Task: estimate the PBEsol on HSE06 geometries result for Pd substituting for Hf in monoclinic hafnia [No. 14] (charge +1, spin 1/2, about C1 symmetry, nucleus: Hf with 7 O at 2.04 to 2.26 Å, 4.73 Å from the atom with the most spin) (remark: hardly checked against measurements for such a metal; the isotropic part lacks core polarization).
Answer: ¹⁷⁷Hf isotropic hyperfine parameter a<sub>iso</sub> -1.18 MHz and ¹⁷⁷Hf anisotropic hyperfine parameter b (A∥ = a + 2b) 0.52 MHz

Q: What does PBEsol on HSE06 geometries give for the Al-H pair (Al<sub>Hf</sub>–H<sub>i</sub>) in HZO (HfZrO<sub>4</sub>) [No. 7] (polar orthorhombic phase, Hf and Zr in alternate (001) planes, charge -1, spin 1/2, about C1 symmetry, nucleus: Hf with 7 O at 2.06 to 2.34 Å, 3.28 Å from the atom with the most spin) (remark: hardly checked against measurements for such a metal; this charge is never the stable one; the isotropic part lacks core polarization)?
A: The ¹⁷⁷Hf isotropic hyperfine parameter a<sub>iso</sub> is -4.99 MHz and the ¹⁷⁷Hf anisotropic hyperfine parameter b (A∥ = a + 2b) is 2.26 MHz.